Computed values

hexagonal NbWS₂Se₂ (P6̄m2, #187), uniaxial ε_[112̄0] = +3%, ε_⊥ = 0
functional: GFN1-xTB (tight binding)
near-Fermi-level density of states (DOS, window half-width ≈ 0.2 eV): 0.787 states/eV per atom
E_strain: 4.478 meV per atom
uniaxial normal stress (compression negative): 3.088 GPa

Sn2Pt2S7Se (P3m1)
functional: PET-OMat-S+D3(BJ) (machine-learned potential)
E_f: -0.47 eV/atom

tetragonal PbHfO₃ (P4mm, #99), at the lattice parameters of PbTiO₃
functional: PET-OMAD-S (machine-learned potential)
remark: without LO-TO splitting
highest Γ-point phonon frequency: 713 cm^-1

cubic perovskite CsSnI₃, biaxially strained by -2.4% in the (111) plane, cell otherwise fixed
functional: DFT (PBEsol)
average nearest-neighbour interatomic distance: 3.274 Å
shortest Cs nearest-neighbour distance: 4.250 Å
distance from cesium to the furthest atom in its first coordination sphere: 4.320 Å